{"formula": "GaN", "case": "Ir interstitial defect (Ir(i)), in the q = -1 charge state", "xc": "DFT-r2SCAN", "Bader partial charge q on one gallium atom lying 3.0 Å from the defect center [e]": 1.61, "⟨q_Bader⟩ over 2 N atoms at 3.3 Å from the defect centre [e]": -1.60, "Bader partial charge q on one nitrogen atom lying 3.4 Å from the defect center [e]": -1.61, "⟨q_Bader⟩ over 2 N atoms at 3.5 Å from the defect centre [e]": -1.61, "⟨q_Bader⟩ over 2 Ga atoms at 3.6 Å from the defect centre [e]": 1.60}
{"formula": "pristine (010) facet of β-phase Ga2O3", "case": "surface Ga atom (bonded to 3 O, and to Cl of the adsorbate; 0.2 Å below the adsorbate-free surface's top heavy atom) beside reacted AlMe2Cl (split into CH3AlCl (on Ga and O) and CH3 (on Ga)), at a coverage of 0.73/nm²", "xc": "r2SCAN on r2SCAN+rVV10 geometries", "remark": "the surface is metastable, as it has a lower form; other products may be lower", "ground-state partial charge on Ga from Bader analysis [e]": 1.82, "Bader charge of Ga with the core hole (hole charge included) [e]": 2.19}
{"formula": "GaAs", "case": "As-on-Ga antisite defect neighboring B at the Ga position (As(Ga)–B(Ga)), charge +2, atom: Ga with 4 As at 2.43 to 2.50 Å, 3.9 Å from the defect", "xc": "DFT-r2SCAN", "ground-state q_Bader(Ga) [e]": 0.66, "Δq_Bader(Ga) relative to the pristine bulk [e]": -0.01}